Calculated properties

ScTaO4 (Cmmm), neutral Ta antisite on the Sc site (Ta_Sc), 24-atom cell; PBE; average outward displacement of the defect's nearest neighbors -0.109 Å; largest displacement of a host atom 0.136 Å
MgSiO3 (C2/m); rigid-ion Morse (force field); bulk elastic modulus 145 GPa; vs expt.: MgSiO3 (bridgmanite, Pnma): bulk modulus 246.4 GPa (adiabatic)
(110) ordered NiGe0.5Si0.5 surface (Pmm2), 6.9 Å film; PW91; work function 4.74 eV
(110) 3C-GaP surface, 3.9 Å film; PBE+D3(BJ) (remark: doubtful: it includes the strain energy of another functional's geometry); surface energy 0.88 J m-2; vs expt.: surface energy 0.94 J/m² ((110) face, fracture energy, fracture experiments)